First-principles data

- VGe2 (vanadium digermanide) (#139), (100) surface plane, film 9.7 angstroms in thickness: HSEsol work function Φ 4.87 eV
- ordered CdSe0.625Te0.375 (#156): WC calculated HOMO-LUMO gap 0.080 eV
- ScCuSe2, (110) film, about 11 Å thick (on the ordered crystal's own axes), with S for the outermost Se: DFT (PBEsol) calculated E_gap 0.95 eV
- IrNi5Zn4 (#123): vdW-DF2 (remark: doubtful: it includes the strain energy of another functional's geometry) formation energy from the elements -0.04 eV per atom
- In2S5Zn2 (#160), sheet, 2L: rev-vdW-DF2 mean nearest-neighbor separation 2.404 angstrom, height difference Δz between the highest and lowest atoms 28.13 angstrom, mean interlayer d-spacing 15.40 angstrom
- ordered MgIn0.8Al0.2 (#123): HSE06 hybrid DFT DOS within ~0.2 eV of EF 0.329 states/eV per atom
- AlO3Si(10-10) surface (#162), film 8.2 angstroms in thickness: DFT (PBEsol) calculated minimum direct band gap 3.659 eV
- In3IrRh2 (#65): DFT (PBEsol) Debye temperature from elastic constants 302.9 K
- HfZrCTe (P-3m1), (11-20) surface, 8.7 Å film: MS1 calculated E_gap 0.00 eV
- ordered Mg7In0.5Ga0.5 (#123): optB86b-vdW (remark: doubtful) DOS within ~0.4 eV of EF 0.387 states/eV per atom
- S3TaTeW (#8): SevenNet-l3i5 (machine-learned potential) (remark: doubtful: it includes the strain energy of another functional's geometry) formation energy from the elements -0.71 eV per atom
- InSbSeTe2 (#166): rev-vdW-DF2 atomic volume 30.2 Å^3/atom